HSE06 predicts that Ir8AgAu (P2/m) has a bulk modulus K of 306 GPa.

GGA-PBEsol gives Al3CoNi (P3m1) a bulk modulus K of 146 GPa.

PET-MAD-S 1.6 (machine-learned potential) gives NaCaYF6 (P3) a bulk modulus K of 88 GPa.

PET-OMAD-S (machine-learned potential) gives LiAl2B6 (P6/mmm) a bulk modulus K of 176 GPa.

MACE-MPA-0 (machine-learned potential) predicts that CdPt4Zn3 (I4/mmm) has a bulk modulus K of 161 GPa.

GGA-PBEsol predicts that Hf2Co3Ge (P63/mmc) has a bulk modulus K of 203 GPa.

SevenNet-l3i5 (machine-learned potential) predicts that HfNi3 (Pmmn) has a bulk modulus K of 189 GPa.

MACE-MPA-0 (machine-learned potential) gives CsNa2Sb (Fm-3m) a bulk modulus K of 16 GPa.

SevenNet-0 (machine-learned potential) predicts that Ba2Lu2Se5 (Ima2) has a bulk modulus K of 38 GPa.

GGA-PBEsol gives Pt5Zn3 (Pbam) (on the lattice of Pt5Al3) a bulk modulus K of 213 GPa.

SevenNet-l3i5 (machine-learned potential) predicts that Rh5Mn (P-3m1) has a bulk modulus K of 182 GPa.

PET-MAD-S 1.6 (machine-learned potential) predicts that CuCd2ScTe4 (I-42m) has a bulk modulus K of 44 GPa.

GGA-PBEsol gives PdAuCu3 (C2/c) a bulk modulus K of 178 GPa.

r²SCAN predicts that Ca3PbSe4 (P4/mmm) has a bulk modulus K of 52 GPa.

MACE-MPA-0 (machine-learned potential) gives Hf2MoCoIr2Si3 (Amm2) a bulk modulus K of 220 GPa.

HSE06 gives Rh7Co (Fm-3m) (remark: not the ground state) a bulk modulus K of 262 GPa.

GGA-PBEsol gives KHgTlCl6 (P312) a bulk modulus K of 15 GPa.

GGA-PBEsol predicts that K2AgAuSe2 (P-6m2) has a bulk modulus K of 35 GPa.

HSE06 predicts that KLaI4 (P4/mmm) has a bulk modulus K of 19 GPa.

SevenNet-0 (machine-learned potential) predicts that Ba4NiAsO8 (Cmmm) has a bulk modulus K of 79 GPa.

GGA-PBEsol gives Sc5BiSe4 (Immm) a bulk modulus K of 83 GPa.

r²SCAN gives BaGe3O4 (P-62c) a bulk modulus K of 44 GPa.

PET-MAD-S 1.6 (machine-learned potential) predicts that Mg2Zn3STe4 (R3m) has a bulk modulus K of 44 GPa.

PET-OMat-S (machine-learned potential) gives HgZn2Te3 (Cc) a bulk modulus K of 39 GPa.

PET-OMat-S (machine-learned potential) predicts that Pd3AuSn6 (R-3m) has a bulk modulus K of 77 GPa.

PET-OMAD-S (machine-learned potential) predicts that Sr3PtAl2InSi2 (Amm2) has a bulk modulus K of 63 GPa.

r²SCAN gives NiAs-type PtSn a bulk modulus K of 145 GPa.

PET-OMat-S (machine-learned potential) gives CuCrCl3Br (P1) (remark: not the ground state) a bulk modulus K of 5 GPa.

vdW-DF2 predicts that YSc2AlC (P4/mmm) has a bulk modulus K of 84 GPa.

r²SCAN gives LaCdPb (P63mc) a bulk modulus K of 52 GPa.

MACE-MPA-0 (machine-learned potential) predicts that IrCu6 (C2/m) has a bulk modulus K of 154 GPa.

MACE-MPA-0 (machine-learned potential) predicts that YTiPt6 (P4/mmm) has a bulk modulus K of 216 GPa.